Calculations on the (110) Pb₄SnSe₅ surface (space group I4/mmm) (t_film = 12.1 Å) with LDA (remark: doubtful: it includes the strain energy of another functional's geometry) yield a surface formation energy of 0.2 J/m^2.
With vdW-DF-cx, we obtain for an isolated sheet of ordered SnS₁.₄Se₀.₆ (space group Cm) (2-layer stack) (remark: doubtful) a valence band maximum below the vacuum level of 6.1 eV.
Calculations on a (100)-oriented film of NaFeAs (thickness: approx. 8 Å, indexing: ordered cell) with r2SCAN yield a magnetization M of 0.8 μ_B/atom.
Calculations on a neutral hafnium antisite on the titanium site (HfTi) in TiHfCN (space group R3m) (28-atom cell, μi = μi(pure element)) with PBEsol yield a ΔEf of -0.1 eV.
Calculations on the (100) surface of MgSiO3 (space group C2/m) (18.5 Å film) with PBEsol yield a surface formation energy of 0.2 J/m^2.
With LDA, we obtain for a neutral silicon vacancy (VSi) in 3C-SiC (space group F4̄3m) (54-atom cell, C-rich growth conditions) a ΔEf of 7.4 eV.
Calculations on the (100) ZrCuSiP surface (space group P4/nmm) (t_film = 7.1 Å) with r2SCAN (remark: doubtful: it includes the strain energy of another functional's geometry) yield a surface formation energy of 1.9 J/m^2.
Calculations on MgCd₂ZnTe₃S (space group P1) with PBEsol yield a formation enthalpy of -0.6 eV atom⁻¹.
Calculations on the (112̄0) MnZnOS surface (space group P3m1) (t_film = 7.3 Å) with PBE yield a CBM depth below vacuum of 3.8 eV.
Calculations on Mg₃Ni₁₈Pt₂B₆ (space group Fmm2) (middle one of the dopant pairs) with PBEsol (remark: doubtful) yield an electronic density of states near the Fermi level (within about 0.4 eV) of 0.718 states/eV per atom.
With PBE+D3(BJ), we obtain for an isolated sheet of ordered In₀.₅Ga₀.₅O (space group P3m1) (3-layer stack) (remark: doubtful) a work function of 4.5 eV.
Calculations on the (11-20) surface of CuTiO2 (space group R-3m) (4.4 Å film) with PBE yield a surface formation energy of 1.0 J/m^2.